According to DFT (PBE), the (11-20) surface of CuPt-ordered InGaSb2 (R3m) (6.8 Å film) has a VBM depth below vacuum of 4.61 eV.